DFT results

crystal & case & functional & remark & additional s electron count in the atom's sphere compared with its defect-free value \\
\hline
amorphous InGaZnO4 of low density (5.53 g/cm³) & Zn atom (with a share of the trapped electrons; neighbours O at 1.94, 2.11 and 2.11 Å; nearest metal In at 2.57 Å; 3.01 Å from the defect) at interstitial H (charge -1; as a hydroxyl; nearest metals Ga at 2.4 Å, Zn at 2.5 Å, Ga at 2.7 Å, In at 2.9 Å and Zn at 3.0 Å) & DFT (r2SCAN) & a learned potential made the glass; metals trap two of the electrons, and in HSE06 such forms are almost never as stable as charge +1; includes a lasting rearrangement of the glass & 0.09 \\